hydroxylated (0001) surface of α-Al2O3 with a bridging OH density of 15.3 nm⁻², surface O atom (bonded to H and 2 Al, and to Al of the adsorbate; donating an H bond to O; 0.2 Å above the adsorbate-free surface's top heavy atom) beside the adsorbed product of the step O-H* + AlMe3 → O-AlMe2* + CH4, surface coverage 0.73 nm⁻² | HSE06 ΔSCF on r2SCAN+rVV10 geometries (remark: its lab check passed, but had no case like this; the product may have lower forms) | O 1s core-level binding energy (CLBE, from the surface's pre-adsorption vacuum level, aligned to one measured peak) 536.64 eV | O 1s CLS relative to the substrate component 2.49 eV
clean (001)-oriented C54 TiSi2 surface, O atom (in C6O5W; bonded to C, and to Ti of the surface; one of 2 alike) of reacted W(CO)6 (split into C6O5W (on Si and Ti) and O (on Si and Ti)), surface coverage 0.64 nm⁻² | RPBE ΔSCF on r2SCAN+rVV10 geometries (remark: its lab check passed, but had no case like this; the thin slab distorts; the surface is metastable, as it has a lower form; other products may be lower) | O 1s binding energy (referenced to the Fermi level, calibrated to one measured line) 532.94 eV
amorphous HfO2 with 6.7 OH groups/nm², surface O atom (bonded to 2 Hf, and to Si of the adsorbate; 1.3 Å below the adsorbate-free surface's top heavy atom) beside reacted SiH2 (turned into H3OSi (with OH from the slab, on O)), surface coverage 0.84 nm⁻² | r2SCAN ΔSCF on r2SCAN+rVV10 geometries (remark: its lab check passed, but had no case like this; one small patch, and a learned potential made the glass; other products may be lower) | O 1s core-level binding energy (CLBE, from the surface's pre-adsorption vacuum level, aligned to one measured peak) 535.79 eV | O 1s CLS relative to the substrate component 1.45 eV | initial-state component of the O 1s binding energy shift with respect to the substrate line 0.95 eV | O 1s final-state shift vs. the substrate line 0.50 eV
bare monoclinic ZrO2(-111), surface O atom (bonded to 3 Zr, and to Si of the adsorbate; 0.5 Å below the adsorbate-free surface's top heavy atom) beside intact adsorbed SiH2(NHtBu)2, coverage 0.75 per nm² | r2SCAN ΔSCF on r2SCAN+rVV10 geometries (remark: its lab check passed, but had no case like this) | O 1s core-level binding energy (CLBE, from the surface's pre-adsorption vacuum level, aligned to one measured peak) 535.95 eV | O 1s CLS relative to the substrate component 0.80 eV | initial-state component of the O 1s binding energy shift with respect to the substrate line 0.39 eV | O 1s final-state shift vs. the substrate line 0.41 eV